First-principles data

## monoclinic CdCu2GeSTe3 in Cm
HSE06 results
V/N: 26.5 Å³/atom

## trigonal intermetallic Ni2AgCuIn2 in P3m1, (11-20) in-plane biaxial strain of -3%
LDA results
V/N: 14.0 Å³/atom

## orthorhombic LaRu2RhB2 (lanthanum ruthenium rhodium boride) in Cmmm
PET-OMat-S (machine-learned potential) results
V/N: 13.7 Å³/atom

## tetragonal intermetallic Nb2RuAg in P4/mmm
r2SCAN results
V/N: 16.3 Å³/atom